OFR2 gives Zr3W2 [No. 139] (+0.8% uniaxial strain parallel to [001]) a density of states within about 0.2 eV of the Fermi level of 1.480 states/eV per atom, an energy relative to the unstrained cell of 0.200 meV/atom and a uniaxial stress, positive in tension of 0.719 GPa. DFT-r2SCAN gives ordered Mn8Sn0.5Ge0.5 [No. 12] (+3.6% uniaxial deformation along [010], cell otherwise fixed) an energy relative to the unstrained cell of 16.09 meV/atom and a uniaxial stress, positive in tension of 12.03 GPa. DFT-HSE06 predicts that AgZnNbO4 [I-4] has a computed band gap of 3.7 eV. DFT-PBEsol gives ordered IrRh2Al1.5Ga1.5 [No. 47] (+1.6% uniaxial strain parallel to [100]) (remark: doubtful: the average over energy may be far from the value at the Fermi level itself, and can even change the other way) a density of states within about 0.4 eV of the Fermi level of 0.352 states/eV per atom. MACE-MPA-0 (machine-learned potential) predicts that La4CoBiSb [Amm2] (-1.5% uniaxial strain along [100]) has an energy relative to the unstrained cell of 1.418 meV/atom and a uniaxial stress, positive in tension of -1.046 GPa. MACE-MPA-0 (machine-learned potential) gives MoAu4 [No. 12] a formation energy of 0.3 eV/atom. GW (G₀W₀@HSE06) predicts that In3GaAl2Sb6 [No. 21] has a computed smallest direct gap of 1.058 eV. DFT (LDA) predicts that ZrSiGe2 [No. 25] has a density of states within about 0.2 eV of the Fermi level of 0.476 states/eV per atom. PET-MAD-S 1.6 (machine-learned potential) gives ordered SnS0.25Se0.5Te0.25 [No. 99] a lowest optical phonon at the zone centre (negative if imaginary) of -105.8 cm⁻¹. MACE-MPA-0 (machine-learned potential) predicts that Sc2Ir3In2 [No. 160] has an elastic constant C44 of 52.10 GPa, a Poisson's ratio (Hill average) of 0.318, a longitudinal speed of sound in a polycrystal of 4.163 km/s, a transverse speed of sound in a polycrystal of 2.149 km/s and an elastic Debye temperature of 269.5 K. RS-DDH+SOC gives BaSr2O3 [No. 15] a computed band gap of 5.0 eV. AM05 gives La2Zn5Al3 [P-4m2] (at 4.5 GPa) (remark: doubtful) a density of states within about 0.2 eV of the Fermi level of 0.384 states/eV per atom.